r²SCAN+U predicts that rubidium nickel oxide (Rb2NiO2) (I4/mmm) has a field gradient Vzz (Rb) of 3.89 ×10²¹ V/m², a field gradient's asymmetry (Rb) of 0.00, a quadrupole coupling size (Rb) of 12.6 MHz, a highest NQR line (Rb) of 6.28 MHz, a field gradient Vzz (Ni) of 0.61 ×10²¹ V/m² and a field gradient's asymmetry (Ni) of 0.00.